DFT results

compound & symmetry & case & theory & remark & result \\
\hline
PPdSr & P2_13, #198 & - & DFT-HSE06 & - & density of states within about 0.4 eV of the Fermi energy 0.302 states/eV per atom \\
AgLa2PdSb4 & P-4m2, #115 & gold substitutional on palladium, 1 in 4 & DFT-r2SCAN & - & density of states within about 0.4 eV of the Fermi energy 0.469 states/eV per atom \\
ordered SnSe1.5Te0.5 & Pm, #6 & aluminum substitutional on tin (next to 5 Se and 1 Te), 1 in 8 & rVV10 & doubtful: it relaxed to a cell whose proportions differ from the given one's by over 8% & density of states within about 0.4 eV of the Fermi energy 0.508 states/eV per atom \\
NbScSi & I4/mmm, #139 & - & DFT-PBEsol & - & density of states within about 0.4 eV of the Fermi energy 0.873 states/eV per atom \\
Co4IrNb & F-43m, #216 & neutral iridium antisite on the cobalt site, 24-atom cell & DFT-r2SCAN & - & density of states within about 0.4 eV of the Fermi energy 0.949 states/eV per atom; spin polarization near the Fermi level -58.14 %; net magnetic moment of the simulation cell (spin only) 27.49 μ_B; maximum site-projected spin moment 1.928 μ_B \\
Sr8BiSb5 & I-4 & neutral Sb-on-Sr antisite (site 1 of 2), 28-atom cell & DFT-HSE06 & - & density of states within about 0.4 eV of the Fermi energy 0.471 states/eV per atom \\
CuLa4O7 & C2/m, #12 & hafnium substitutional on lanthanum (8-fold site), 25% Hf & r2SCAN+SOC & - & density of states within about 0.4 eV of the Fermi energy 0.000 states/eV per atom \\
Al8LaMg3 & P3m1, #156 & - & HISS & - & density of states within about 0.4 eV of the Fermi energy 0.321 states/eV per atom; isotropic shear modulus μ (Hill approximation) 35.72 GPa; E_Hill 91.01 GPa; C11 109.4 GPa; C12 42.92 GPa; C13 43.32 GPa \\